Computed values

ωB97M-V//r2SCAN+rVV10 predicts that the reaction O-H* + Ru(tmm)(CO)3 → O-Ru(CO)3(tmm·H)* (Ru(tmm)(CO)3 = tricarbonyl(trimethylenemethane)ruthenium) at a full inhibitor layer of acetic acid (bound by AcOH + OH* → C2H3O2* + H2O; 3.4 per nm²) on amorphous SiO2 with 4.1 OH/nm² (slab cell with a surface area of 1.45 nm²) (remark: not checked against measurements; an unconfirmed saddle; one patch of a glass that a learned potential made; the slab has a lower form) has an E_TS relative to the separated reactants of 1.18 eV, a reaction barrier from the adsorbed state of 1.84 eV and a shift of the transition-state energy by the inhibitor, inhibited less uninhibited surface, each at its best site of 1.05 eV.